DFT results

Q: What does r2SCAN meta-GGA give for hexagonal AlInY (#187)?
A: The electric field gradient (EFG) V_zz at aluminum nuclei is 1.04 ×10²¹ V/m², the EFG asymmetry parameter η at the Al site is 0.00, the absolute value of eQV_zz/h at the aluminum nucleus is 3.68 MHz and the highest zero-field quadrupole resonance frequency of the Al nuclei is 1.10 MHz.

Q: What does r2SCAN+rVV10 give for orthorhombic C₆H₄KN₃O₃S (#19)?
A: The absolute value of eQV_zz/h at the sulfur nucleus is 0.584 MHz and the highest zero-field quadrupole resonance frequency of the S nuclei is 0.303 MHz.